DFT results

Compound, System, Functional, Forming H-H bond distance [Å], H-H Mayer bond order (forming bond)
transition state of the gas-phase protolysis TaH3Cp2 + CH3SH → TaH2(CH3S)Cp2 + H2, singlet path, ωB97X-D3(BJ), 0.89, 0.47